Simulation summary

[transition-state theory on r2SCAN+rVV10] a-Al₂O₃ (7.2 OH/nm²), reaction O-[C3H9Si]* + AlMe3 → O-AlMe2* + [C3H9Si]Me (AlMe3 = trimethylaluminium) at a full inhibitor layer of (dimethylamino)trimethylsilane (bound by SiMe3(NMe2) + H* → SiC3H9* + C2H7N; 2.7 per nm²), less one molecule per cell,, A = 1.11 nm², P = 10 Pa (remark: not checked against measurements; from a constrained structure, not a true saddle; one patch of a glass that a learned potential made; the slab has a lower form; with estimated vibrations): log10(net TOF / s⁻¹) at 150 °C, without competing reactions = -11.6, log10(net TOF / s⁻¹) at 250 °C, without competing reactions = -6.9, log10(net TOF / s⁻¹) at 350 °C, without competing reactions = -4.1
[transition-state theory on optB88-vdW//r2SCAN+rVV10] amorphous SiO2 with 4.1 OH per nm², reaction O-[C3H9Si]* + RuCpEt(CO)2 → O-Ru(C5H5)(CO)2* + [C3H9Si]Et (RuCpEt(CO)2 = dicarbonyl(cyclopentadienyl)(ethyl)ruthenium) at a full inhibitor layer of (dimethylamino)trimethylsilane (bound by SiMe3(NMe2) + H* → SiC3H9* + C2H7N; 2.8 per nm²), 1.45 nm² cell, gas at 10 Pa (remark: not checked against measurements; from a constrained structure, not a true saddle; one patch of a glass that a learned potential made; the final products' energy is unknown; the slab has a lower form; with estimated vibrations): log10(net TOF / s⁻¹) at 150 °C, without competing reactions = -39.4, log10(net TOF / s⁻¹) at 250 °C, without competing reactions = -32.1, log10(net TOF / s⁻¹) at 350 °C, without competing reactions = -27.1
[transition-state theory on r2SCAN+rVV10] clean Ru(0001) surface, reaction PhPO3H2 → C6H6O3P* + H* (by C-H scission; PhPO3H2 = phenylphosphonic acid), A = 1.01 nm², P = 10 Pa (remark: this method missed its lab check on sticking probabilities; assumes that the H is carried off; with estimated vibrations): log10(net TOF / s⁻¹) at 150 °C, without competing reactions = 4.1, log10(net TOF / s⁻¹) at 250 °C, without competing reactions = 4.3, log10(net TOF / s⁻¹) at 350 °C, without competing reactions = 4.2, log10(net TOF / s⁻¹) at 450 °C, without competing reactions = 4.2
[transition-state theory on optB88-vdW//r2SCAN+rVV10] amorphous Si₃N₄ surface with 4.3 NH₂ nm⁻² and 4.3 NH nm⁻², reaction N-H* + Ru(dmpd)2 → N-Ru(dmpd)* + Hdmpd (Ru(dmpd)2 = bis(2,4-dimethylpentadienyl)ruthenium) at a full inhibitor layer of acetic acid (bound by AcOH + NH2* → C2H3O2* + NH3; 4.3 per nm²), less one molecule per cell,, A = 1.16 nm², P = 10 Pa (remark: not checked against measurements; a spectator ligand has slipped on or left its metal; its edge-sharing tetrahedra may be unusually reactive; one patch of a glass that a learned potential made; the slab has a lower form; with estimated vibrations): log10(net TOF / s⁻¹) at 150 °C, without competing reactions = -24.6, log10(net TOF / s⁻¹) at 250 °C, without competing reactions = -20.3, log10(net TOF / s⁻¹) at 350 °C, without competing reactions = -17.4
[transition-state theory on r2SCAN+rVV10] clean W(110) surface, reaction MoO2Cl2 → MoO2Cl2* (between the inhibitors) at a full inhibitor layer of pyridine (bound by pyridine → C5H4N* + ½ H2; 4.7 per nm²), A = 1.48 nm², P = 10 Pa (remark: not checked against measurements; from a constrained structure, not a true saddle; the adsorbed precursor is ionized, so this holds only at about one per cell; the inhibitors move aside, over an unknown barrier; the product can fall back, so it assumes a further step that takes 1 s; the top may be a constrained point on the way into the layer; with estimated vibrations): log10(net TOF / s⁻¹) at 250 °C, without competing reactions = 3.7, log10(net TOF / s⁻¹) at 400 °C, without competing reactions = -0.2, log10(net TOF / s⁻¹) at 550 °C, without competing reactions = -2.7